Computed values

1. PbO2 [C2/m], holes: r2SCAN + SOC (remark: The undoped crystal's own electrons and holes change the coefficient by 10 μV/K or more up to 10¹⁹ per cm³ at 300 K, up to 10²⁰ at 600 K and up to 10²¹ at 900 K, and the second set's often at heavier doping and lower temperature too. Those values, of which some even have their sign reversed, hang on the gap, and on giving electrons and holes the same relaxation time. r2SCAN usually makes a gap too narrow. HSE06 gives these bands a gap of 0.77 eV) peak τ-scaled power factor σS²/τ at 300 K 18 ×10¹⁰ W/(m K² s), peak τ-scaled power factor σS²/τ at 600 K 28 ×10¹⁰ W/(m K² s), peak τ-scaled power factor σS²/τ at 900 K 21 ×10¹⁰ W/(m K² s)